Computed values

Within r2SCAN-D4//PBE0-D3(BJ), the gas-phase reaction TaF5(PMe3) → TaF5 + PMe3 (remark: not checked against measurements) is found to have a bond dissociation enthalpy at 298 K of 119.2 kJ/mol.